Computed values

Task: estimate the PBEsol+D3(BJ) result for the (100) surface of SrAgGe3 (space group I4mm) (4.5 Å thick) (remark: doubtful).
Answer: density of states within about 0.2 eV of the Fermi level 0.614 states/eV per atom

Q: What does r2SCAN give for the Cr_{Al} defect (4-fold site) in rhombohedral aluminum carbide (substituted fraction x = 1/36)?
A: The net spin moment of the cell is 3 μB and the largest spin moment on one atom is 2.276 μB.

Task: estimate the HSE06 result for the (11-20) surface of MnFe2Ni (space group P3m1) (3.7 Å thick) (remark: doubtful: the cells may differ in a second way, such as a distortion that only some of them made, so their differences needn't come from the stated change).
Answer: work function 3.55 eV

Task: estimate the HSE12s result for the (001) surface of scheelite-type gadolinium vanadate (8.5 Å thick).
Answer: electron affinity 3.95 eV